Computed values

crystal  symmetry  method  result
Ca$_2$ClFeO$_3$  P4/nmm  r2SCAN+U  mean Bader charge (Ca) 1.60 e; mean Bader charge (Fe) 1.82 e; mean Bader charge (O) -1.40 e; mean Bader charge (Cl) -0.82 e
Sc4PS3  Pm-3m  r2SCAN  electrons per atom (filled shells, Sc 3d) 1.9; band centre from the Fermi level (filled shells, Sc 3d) -3.66 eV; electrons per atom (filled shells, P 3p) 4.1; band centre from the Fermi level (filled shells, P 3p) -3.66 eV; electrons per atom (filled shells, S 3p) 4.8; band centre from the Fermi level (filled shells, S 3p) -5.56 eV
AsCeO$_2$Ti  Cmcm  r2SCAN  plasma frequency 1.69 eV; rms Fermi velocity 1.44 ×10⁵ m/s; resistivity times mean free path 49.1 ×10⁻¹⁶ Ω m²; lowest plasma frequency 0.29 eV; highest plasma frequency 2.24 eV; resistivity times mean free path along best axis 31.2 ×10⁻¹⁶ Ω m²
B$_4$RhY  Pbam  r2SCAN  mean Bader basin volume (Y) 12.5 Å³; mean Bader basin volume (Rh) 14.4 Å³; mean Bader basin volume (B) 8.6 Å³
O$_9$Ti$_3$Y$_2$  Pnma  r2SCAN  mean Bader basin volume (Y) 11.9 Å³; mean Bader basin volume (Ti) 6.8 Å³; mean Bader basin volume (O) 13.2 Å³
Cu$_4$Si$_2$Sr  I4/mcm  r2SCAN  formation energy -0.2 eV/atom
CaNi$_4$P$_2$  P4$_2$/mnm  r2SCAN  width of hyperbolic range 0.00 eV; mean interband ε2 from 800 to 2500 nm 42
MnO$_5$Ti$_2$  Cmcm  r2SCAN+U  bulk over shear modulus 2.71; longitudinal sound speed 8.13 km/s; transverse sound speed 4.04 km/s; mean sound speed 4.54 km/s; Debye temperature 592 K; minimum lattice thermal conductivity 1.7 W/(m K)